| formula | symmetry | functional | result |
|---|---|---|---|
| NaCaCoF₆ | P3̄1c, trigonal | r2SCAN+U | density 3.26 g/cm³ |
| CaMgRh₂O₅ | P2₁/m, monoclinic | r2SCAN | density 6.09 g/cm³; signed distance to the hull of all other phases (positive above) 47 meV per atom; atomisation energy per atom 5.12 eV per atom |
| Pt₄CuSb₃ | Cmcm, orthorhombic | r2SCAN+rVV10 | density 13.10 g/cm³; signed distance to the hull of all other phases (positive above) 16 meV per atom; atomisation energy per atom 4.98 eV per atom; D(E_F) 0.46 per eV per atom |
| HgAs₂S₄ | P1, triclinic | r2SCAN | density 4.39 g/cm³; signed distance to the hull of all other phases (positive above) 46 meV per atom; atomisation energy per atom 2.70 eV per atom |
| MgTi₂Au | I4/mmm, tetragonal | r2SCAN | density 7.58 g/cm³; signed distance to the hull of all other phases (positive above) 116 meV per atom; atomisation energy per atom 3.91 eV per atom; D(E_F) 0.67 per eV per atom |
| GdNbSiN4 | Fddd | r2SCAN | density 6.01 g/cm³; signed distance to the hull of all other phases (positive above) 183 meV per atom; atomisation energy per atom 6.15 eV per atom |
| Y₂MgPdO₅ | P4₂/mmc, tetragonal | r2SCAN | density 5.85 g/cm³; signed distance to the hull of all other phases (positive above) 132 meV per atom; atomisation energy per atom 5.95 eV per atom |
| Al₄GeC₂ | R3̄m, rhombohedral | r2SCAN | density 3.40 g/cm³; signed distance to the hull of all other phases (positive above) 112 meV per atom; atomisation energy per atom 4.82 eV per atom; D(E_F) 0.11 per eV per atom |